At the r2SCAN+rVV10 level, an In atom (bonded to 2 C, and to O of the surface) of intact adsorbed InMe3 on bare, unpassivated amorphous Al2O3 (adsorbate coverage of 0.90 per nm²) (remark: one small patch, and a learned potential made the glass; partly dissociated, with a bond stretched by over 18%; at best metastable, as a reacted form is lower) shows a bond length In-C of 2.13 Å, a bond length In-O (to the surface) of 2.19 Å and a height above the adsorbate-free surface's top heavy atom of 1.6 Å.